{"compound": "an N vacancy with added H near the interface of Si3N4 on the polar faces of GaN", "system": "5.1 Å into the amorphous Si3N4 from interface 1, the Ga face, (0001), of GaN against Si3N4", "method": "HSE06", "remark": "one site in one model; includes a wider rearrangement of the stack; its rebonding leaves an atom further out short of a bond; the passivant doesn't stay bonded at the defect; its depth differs with its charge; not checked against measurements", "binding energy (positive if bound) relative to interstitial H 1.8 Å into the amorphous Si3N4 (Fermi level at the VBM of GaN) [eV]": -2.34}
{"compound": "the aqueous cleavage of the Si-Ge bond of Si(OH)3-Ge(SiH3)3 (a cluster model of SiGe) by OH⁻", "system": "3 further explicit waters, etchant at 1 mol/L, associative path", "method": "ωB97M-V/SMD//B3LYP-D4", "remark": "this method missed its lab check", "electronic energy of the reactant complex relative to the separated reactants [kJ/mol]": -102.8, "electronic energy of the first transition state relative to the separated reactants (Si-O forms and H transfer) [kJ/mol]": -44.8, "electronic energy of the first intermediate relative to the separated reactants (adduct) [kJ/mol]": -94.5, "electronic energy of the second transition state relative to the separated reactants (Si-Ge breaks) [kJ/mol]": -93.9, "electronic energy of the second intermediate relative to the separated reactants (with the bond broken and a new group on the center) [kJ/mol]": -153.2, "electronic energy of the third transition state relative to the separated reactants (H transfer) [kJ/mol]": -99.6}
{"compound": "amorphous Ga-Zn oxide (Ga:Zn = 1:1)", "system": "O atom (bonded to 2 Ga and 1 Zn; 2.78 Å from the defect) at an O vacancy holding one H (charge -1; as H on metal; the missing O was bonded to 1 Ga and 3 Zn; nearest metals Ga at 1.8 Å, Zn at 2.6 Å, Zn at 2.6 Å, Zn at 2.7 Å and Ga at 2.8 Å)", "method": "LAK on r2SCAN geometries", "remark": "such values missed their lab check; a learned potential made the glass; metals trap two of the electrons; includes a lasting rearrangement of the glass", "quadrupole coupling C_Q of ¹⁷O [MHz]": 5.22}
{"compound": "aqueous Si-O scission with H3PO4 as the etching species (SiF3-OSi(OH)3 cluster for SiO2)", "system": "4 additional explicit water molecules, 1 M etchant, associative mechanism", "method": "ωB97M-V/C-PCM//B3LYP-D4", "remark": "this method missed its lab check; the vibrations don't confirm a saddle", "Gibbs energy barrier at 25 °C (largest rise from the reactants or any minimum reached first) [kJ/mol]": 52.7, "log10 of the Eyring rate per bond in s⁻¹ (25 °C, 1 mol/L of etchant)": 3.6}
{"compound": "bare monoclinic HfO2(001)", "system": "O atom (in C6H15O3Si; bonded to C and Si, and to Hf of the surface; O-C 1.45 Å, O-Si 1.63 Å, O-surface Hf 2.68 Å) of reacted Si(OEt)4 (split into C6H15O3Si (on Hf and O) and C2H5O (on Hf)), coverage 0.95 per nm²", "method": "PBEsol ΔSCF on r2SCAN+rVV10 geometries", "remark": "its lab check passed, but had no case like this; the surface is metastable, as it has a lower form; other products may be lower", "core-level O 1s binding energy (from the vacuum level of the adsorbate-free surface, calibrated to one measured line) [eV]": 538.81, "core-level O 1s binding-energy shift (relative to the substrate's own line) [eV]": 2.63}
{"compound": "O vacancy plus H close to the interface between orthorhombic-phase HfO2(100) and amorphous SiO2", "system": "located 0.3 Å inside the orthorhombic HfO2 layer from interface 1", "method": "r²SCAN", "remark": "one site in one model; includes a wider rearrangement of the stack; not checked against measurements", "binding energy (positive if bound) relative to a free H atom (charge +1 before and after) [eV]": 3.63, "binding energy (positive if bound) relative to a free H atom (charge -1 before and after) [eV]": 3.23, "binding energy (positive if bound) relative to a free H atom (Fermi level at the CBM of orthorhombic HfO2) [eV]": 2.69}
{"compound": "reaction H2* + Cl* → HCl* + H* on Si-terminated Mo3Si(110) precovered with 8.9 Cl per nm²", "system": "periodic surface cell of 1.35 square nanometres", "method": "rev-vdW-DF2", "remark": "this method missed its lab check on clean surfaces' barriers; the layer rearranges into a higher form than its reference, and a lower one may exist; the barrier may be too low, as DFT didn't follow the whole path", "activation barrier from the separately adsorbed reactants [eV]": 0.88, "reverse activation barrier from the separately adsorbed products [eV]": 1.38}
{"compound": "bare cubic TaN(100), distorted", "system": "Zr atom (bonded to 4 Cl, and to N and 2 Ta of the surface) of intact adsorbed ZrCl4, coverage 0.65 per nm²", "method": "r2SCAN on r2SCAN+rVV10 geometries", "remark": "the thin slab distorts; the surface is metastable, as it has a lower form", "Bader charge of Zr (ground state) [e]": 1.81, "Bader charge of Zr (with the core hole, counting its charge) [e]": 1.45, "adsorbate's gain of Bader electrons with the core hole (which overstates the charge transfer)": 1.26}